formula & symmetry & case & theory & remark & result & lab value \\
\hline
LaCuSb$_{2}$O$_{7}$Cl & P4/mmm, tetragonal & under an applied pressure of 12 GPa & GGA-PBEsol & - & magnetic moment 0.07 μB/atom & - \\
CuAlF$_{6}$ & P3, trigonal & - & SevenNet-l3i5 (machine-learned potential) & - & transverse speed of sound in a polycrystal 3.376 km/s; elastic Debye temperature 484.1 K & - \\
K$_{2}$Li$_{2}$HfS$_{4}$ & C2/m, monoclinic & - & AM05 & doubtful & electron effective mass 0.52 m_e & - \\
Rh$_{2}$B & Pnnm, orthorhombic & under an applied pressure of 4 GPa & optPBE-vdW & - & volume 12.1 Å³/atom & - \\
GaAlAsSb & P2/m, monoclinic & - & PET-OMAD-S (machine-learned potential) & - & elastic Debye temperature 265.6 K & - \\
CH$_{3}$N$_{3}$O$_{2}$Se & P$\bar{1}$, triclinic & under an applied pressure of 8 GPa & r²SCAN+D3(BJ) & - & volume 9.2 Å³/atom & - \\
WTi$_{2}$Se$_{6}$ & P$\bar{6}$m2, hexagonal & - & TM & - & calculated band gap 0.00 eV & - \\
rhombohedral LaGaO3 & R-3c & +5.4% shear strain between [0001] and [1-100] & r²SCANh & - & calculated band gap 5.13 eV & unstrained LaGaO3 (orthorhombic perovskite, Pnma): band gap = 4.4 eV \\